Simulation summary

Compound & System & Functional & Remark & Water coverage [H2O per nm²] \\
\hline
(100) surface of non-polar orthorhombic (Pbcn) ZrO2 & with water at a chemical potential of -1.0 eV from a free molecule's energy at 0 K, lowest termination found & r²SCAN+rVV10 & not checked against measurements; the Pbcn crystal isn't quite a minimum & 6.9 \\